Calculated properties

## KSn2I5 (space group Fmmm), In substituting for Sn, 1 in 8
SCAN results
remark: doubtful: it includes the strain energy of another functional's geometry
ΔE$_{sub}$: 0.41 eV